Simulation summary

| Formula | Symmetry | Functional | Result |
|---|---|---|---|
| Hf2NiN2 | I4/mmm, tetragonal | r²SCAN | average partial charge on nickel by Bader partitioning -0.44 e; average partial charge on hafnium by Bader partitioning 2.04 e; average partial charge on nitrogen by Bader partitioning -1.81 e |
| K3(HF)2(HSO4)(SO4) | C2 | r²SCAN | average partial charge on potassium by Bader partitioning 0.90 e; average partial charge on hydrogen by Bader partitioning 0.71 e; average partial charge on sulfur by Bader partitioning 4.05 e; average partial charge on oxygen by Bader partitioning -1.42 e; average partial charge on fluorine by Bader partitioning -0.80 e |
| Y5SiTe5 | C2/m, monoclinic | r2SCAN+rVV10 | average partial charge on yttrium by Bader partitioning 1.77 e; average partial charge on silicon by Bader partitioning -2.16 e; average partial charge on tellurium by Bader partitioning -1.33 e |
| vanadium oxytrifluoride | P212121, orthorhombic | r2SCAN+rVV10 | average partial charge on vanadium by Bader partitioning 2.48 e; average partial charge on oxygen by Bader partitioning -0.78 e; average partial charge on fluorine by Bader partitioning -0.57 e |
| MnPF | P-1, triclinic | r²SCAN | average partial charge on manganese by Bader partitioning 1.34 e; average partial charge on phosphorus by Bader partitioning -0.53 e; average partial charge on fluorine by Bader partitioning -0.82 e |
| strontium aluminosilicate | P-3c1, trigonal | r²SCAN | average partial charge on strontium by Bader partitioning 1.72 e; average partial charge on aluminum by Bader partitioning 2.58 e; average partial charge on silicon by Bader partitioning 3.33 e; average partial charge on oxygen by Bader partitioning -1.69 e |
| PbKRb2F8 | P2/m, monoclinic | r²SCAN | average partial charge on rubidium by Bader partitioning 0.92 e; average partial charge on potassium by Bader partitioning 0.91 e; average partial charge on lead by Bader partitioning 2.49 e; average partial charge on fluorine by Bader partitioning -0.66 e |
| Ga3Co4Ge | R3, rhombohedral | r²SCAN | average partial charge on cobalt by Bader partitioning -0.20 e; average partial charge on gallium by Bader partitioning 0.27 e; average partial charge on germanium by Bader partitioning -0.03 e |